Calculated properties

DFT (PBEsol) gives the Th₂SiGe (0 1 0) surface (Pmc2₁) (t_film = 11.7 Å) a work function of 3.45 eV. DFT (PBE) gives a (001)-oriented slab of VNi₂ (t ≈ 8 Å, outermost Ni atoms replaced with Ag) a work function of 4.38 eV. DFT (PBEsol) gives the (100) surface of Co2NiSi6 (I4/mmm) (7.5 Å film) a work function of 5.08 eV. DFT (PBEsol) predicts that a (010)-oriented slab of LaPt₂GeSi (~11 Å slab cut parallel to {100} of the tetragonal parent structure, with Sc occupying the outermost La sites) has a work function of 4.54 eV. DFT (PBEsol) gives the (11-20) surface of AlCu (P-6m2) (4.1 Å film) a work function of 4.37 eV. AM05 predicts that a P-on-Te substitution (3-fold site) in a sheet of Sb₂Te₃ (3.7% P substitution) has a work function of 5.00 eV. DFT (PBEsol) gives the C40 TaSi₂ (0001) surface (t_film = 8.7 Å) a work function of 4.25 eV. Experimentally, TaSi2 (P6222) has a work function of 4.71 eV (298 K). DFT-LDA predicts that an ultrathin sheet of MnPSe₃ (C2/m) (1L) has a work function of 4.85 eV. PW91 gives a (112̄0)-oriented slab of TaB₂ (thickness ≈ 9 Å) a work function of 4.77 eV. DFT-LDA gives the L10 NiCu (1 1 0) surface (t_film = 10.6 Å) a work function of 5.21 eV. r2SCAN meta-GGA predicts that the (100) surface of NiCu6 (C2/m) (12.4 Å film) has a work function of 4.62 eV. BLYP predicts that the Cu₂TlSe₂ (1 0 0) surface (I4/mmm) (t_film = 5.7 Å) has a work function of 4.90 eV. DFT (PBEsol) gives the (100) surface of ThPd2Si2 (I4/mmm) (4.2 Å film) a work function of 4.31 eV. r2SCAN meta-GGA predicts that the HfNi₃ (0001) surface (R3̄m) (t_film = 6.3 Å) has a work function of 4.64 eV. DFT (PBE) gives the CuAl2-type CrSb₂ (1 0 1) surface (I4/mcm) (t_film = 8.6 Å) a work function of 4.34 eV. DFT-LDA predicts that the (010) surface of ZrTiSi4 (Amm2) (7.2 Å film) has a work function of 4.59 eV.